Calculated properties

At the RPBE//r²SCAN+rVV10 level, the etch step (*Si)2(*SiH)SnF + HF(g) → (*Si)2SnF2 + *SiH2 (HF breaking the Sn-Si dimer bond; Sn in place of the reacting Si atom) on Si(100)-(2×1), with one H on each dimer atom (1.18 nm² cell) (remark: not checked against measurements) shows an adsorption energy ΔE_ads of the unreacted species (more negative = more strongly bound) of -0.25 eV and an E_rxn (product minus isolated reactants) of -0.07 eV. According to RPBE//r²SCAN+rVV10, the etch step (*O)Si(OH)3 + H2O(g) → *OH + Si(OH)4(g) (H2O breaking the last Si-O back bond; once the site has reacted with 1 H2O) on amorphous SiO2 with 4.1 OH per nm² (at a site where one Si atom starts bonded to O at 1.61, O at 1.62, O at 1.63, O at 1.64 Å, 1.45 nm² cell) (remark: not checked against measurements; one patch of a glass that a learned potential made; one site of one small amorphous model; the surface is metastable, as it has a lower form) has an adsorption energy E_ads prior to reaction, with negative values for exothermic adsorption of -0.35 eV, an overall reaction energy, separated reactants to separated products of -0.17 eV, a most favorable ΔEr among the sites examined, with reactants and products both at infinite separation of -0.26 eV, a reaction energy from the separated reactants to the adsorbed products, before desorption of -0.37 eV and a reaction energy of the product desorption step of 0.20 eV.